First-principles data

## beta-Ga2O3 (C2/m), Ge on Ga's site next to Zn on Ga's site, in its lowest form at each charge
HSE06 results
remark: not checked against measurements
relaxation volume ΔV_rel of the 0 charge state: 1.6 Å3
biaxial strain coefficient of the formation energy, (001) plane, tensile strain positive, charge state q = 0: -27 meV/%
strain derivative of the defect formation energy under uniaxial tension along [100], charge state 0: -8 meV/%

## sinoite (disilicon dinitride oxide), Mo in an interstitial position (Mo_i), in the lowest form on its migration path
r2SCAN results
remark: a rival form or path lies close; not checked against measurements
trace of the relaxation volume tensor for q = +2, EF at the VBM: -2.0 Å3
relaxation volume in charge state +2 with the Fermi level at the conduction band minimum: 19.3 Å3

## 4H-silicon carbide (P63mc, no. 186), substitutional vanadium impurity at the Si site neighboring a substitutional Mg impurity at the Si site, in its lowest form at each charge
HSE06 results
remark: not checked against measurements
trace of the relaxation volume tensor for q = -2, EF at the VBM: 11.9 Å3
relaxation volume in charge state -2 with the Fermi level at the conduction band minimum: 11.1 Å3
strain derivative of the defect formation energy, dE_f/dε, for biaxial tension in the (001) plane, q = -2, EF at the VBM: -256 meV/%
lowest slope of formation energy vs. tensile strain among defect orientations, uniaxial stress along [100], charge -2, Fermi level at the valence band maximum: -122 meV/%
formation energy change per unit tensile strain under [100] uniaxial stress, highest value over orientations, q = -2, EF at the valence band maximum: -62 meV/%

## alpha-alumina (R-3c, no. 167), Cu–C complex (Cu_i–C_O), in its lowest form at each charge
HSE06 results
remark: not checked against measurements
relaxation volume ΔV_rel of the 0 charge state: 15.8 Å3

## w-aluminum nitride, Y–Be complex (YAl–BeAl), in its lowest form at each charge
DD-r²SCAN results
remark: not checked against measurements
relaxation volume ΔV_rel of the 0 charge state: 7.2 Å3
biaxial strain coefficient of the formation energy, (001) plane, tensile strain positive, charge state q = 0: -174 meV/%
strain derivative of the defect formation energy for uniaxial stress along [100] (tensile strain positive), charge state 0, minimum over defect orientations: -89 meV/%
dE_f/dε for uniaxial stress ∥ [100] (ε > 0 in tension, q = 0, max. over orientations): -38 meV/%

## zinc-blende SiGe (F-43m), Nb on Si's site, an ordered alloy, in its lowest form at each charge
DD-r²SCAN results
remark: not checked against measurements
trace of the relaxation volume tensor for q = +1, EF at the VBM: 2.5 Å3
relaxation volume in charge state +1 with the Fermi level at the conduction band minimum: -0.2 Å3
strain derivative of the defect formation energy, dE_f/dε, for biaxial tension in the (001) plane, q = +1, EF at the VBM: -17 meV/%
lowest slope of formation energy vs. tensile strain among defect orientations, uniaxial stress along [110], charge +1, Fermi level at the valence band maximum: -63 meV/%
formation energy change per unit tensile strain under [110] uniaxial stress, highest value over orientations, q = +1, EF at the valence band maximum: 46 meV/%

## Cu2O (Pn-3m), Zn on Cu's site next to interstitial H, in its lowest form at each charge
HSE06 results
remark: not checked against measurements
trace of the relaxation volume tensor for q = -1, EF at the VBM: -2.0 Å3
relaxation volume in charge state -1 with the Fermi level at the conduction band minimum: -5.9 Å3

## bcc niobium, Li substitutional (LiNb)
r2SCAN results
remark: the same calculation in PBEsol missed its lab check
trace of the relaxation volume tensor: -2.7 Å3
rate of change of formation energy with (110) in-plane biaxial tensile strain: 14 meV/%
strain derivative of the defect formation energy under uniaxial tension along [100]: 9 meV/%

## zinc-blende indium phosphide (F-43m, no. 216), substitutional Tc impurity at the In site (TcIn), in its lowest form at each charge
DD-r²SCAN results
trace of the relaxation volume tensor for q = +2, EF at the VBM: -7.3 Å3
relaxation volume in charge state +2 with the Fermi level at the conduction band minimum: 20.7 Å3
strain derivative of the defect formation energy, dE_f/dε, for biaxial tension in the (001) plane, q = +2, EF at the VBM: 30 meV/%
strain coefficient of the formation energy for uniaxial stress along [110], tension positive, charge state q = +2, EF = VBM: 15 meV/%

## wurtzite GaN (P63mc), As on N's site next to P on N's site, in its lowest form at each charge
r2SCAN results
remark: not checked against measurements
trace of the relaxation volume tensor for q = +2, EF at the VBM: 30.0 Å3
relaxation volume in charge state +2 with the Fermi level at the conduction band minimum: 41.5 Å3
strain derivative of the defect formation energy, dE_f/dε, for biaxial tension in the (001) plane, q = +2, EF at the VBM: -475 meV/%
lowest slope of formation energy vs. tensile strain among defect orientations, uniaxial stress along [100], charge +2, Fermi level at the valence band maximum: -244 meV/%
formation energy change per unit tensile strain under [100] uniaxial stress, highest value over orientations, q = +2, EF at the valence band maximum: 4 meV/%

## Au (gold) (Fm-3m, no. 225), In solute atom at an Au lattice site, coherent TB on (111),
r²SCAN (VASP) results
relaxation volume Ω_rel in the bulk-like region distant from the fault: 3.4 Å3

## Ru2Si (Pnma), off-center O on Ru's site, the 4c Ru site whose nearest neighbor is Si at 2.44 Å
r2SCAN results
defect relaxation volume (192-site supercell): 0.6 Å3
shortest defect–Si distance: 1.71 angstrom
off-center displacement of the O defect atom: 1.14 angstrom

## germanium-I, Bi–As complex (BiGe–AsGe), in its lowest form at each charge
HSE06 results
relaxation volume ΔV_rel of the 0 charge state: 16.2 Å3
biaxial strain coefficient of the formation energy, (001) plane, tensile strain positive, charge state q = 0: -96 meV/%
strain derivative of the defect formation energy for uniaxial stress along [110] (tensile strain positive), charge state 0, minimum over defect orientations: -62 meV/%
dE_f/dε for uniaxial stress ∥ [110] (ε > 0 in tension, q = 0, max. over orientations): -31 meV/%

## α-quartz GeO2 (P3121), interstitial Zr, in the lowest form on its migration path
PBEsol results
remark: not checked against measurements
trace of the relaxation volume tensor for q = +2, EF at the VBM: 23.5 Å3
relaxation volume in charge state +2 with the Fermi level at the conduction band minimum: 33.5 Å3

## rhombohedral LaAlO3 (R-3c), interstitial C, in the lowest form on its migration path
PBEsol results
remark: rough, as the host's stress is far from linear; a rival form or path lies close; not checked against measurements
trace of the relaxation volume tensor for q = -2, EF at the VBM: 18.2 Å3
relaxation volume in charge state -2 with the Fermi level at the conduction band minimum: 20.6 Å3

## diamond (carbon), Si–Mg complex (SiC–MgC), in its lowest form at each charge
r2SCAN results
relaxation volume ΔV_rel of the 0 charge state: 15.5 Å3
biaxial strain coefficient of the formation energy, (001) plane, tensile strain positive, charge state q = 0: -779 meV/%
strain derivative of the defect formation energy for uniaxial stress along [110] (tensile strain positive), charge state 0, minimum over defect orientations: -549 meV/%
dE_f/dε for uniaxial stress ∥ [110] (ε > 0 in tension, q = 0, max. over orientations): -219 meV/%